First-principles data

We ran HSE06 at r2SCAN's lattice on phosphorus incorporated on the silicon sublattice complexed with aluminum incorporated on the silicon sublattice (PSi–AlSi) in 4H-silicon carbide (4H polytype, charge 0, C1 symmetry) and found that its average P–C bond length over 4 bonds to the defect P is 1.814 Å.